Calculated properties

Q: What does r2SCAN molecular dynamics give for the recoil ejection of SiCl from the surface of initially bare Si(100), with buckled dimers (p(2×2)), then modified (added HCl: 3.4 per nm²) (kick along the outward normal to the group SiCl as a whole, which has 3 Si-Si bonds to the surface and whose Si lies 1.95 Å below the highest atom, 1.18 nm² cell at 0 K, one trajectory after a recoil of 10.13 eV)?
A: The ΔPE at 9.46 fs is 0.97 eV, the ΔPE at 19.58 fs is 2.86 eV, the ΔPE at 32.64 fs is 4.93 eV, the ΔPE at 47.73 fs is 6.16 eV, the ΔPE at 65.33 fs is 6.93 eV and the ΔPE at 85.13 fs is 7.22 eV.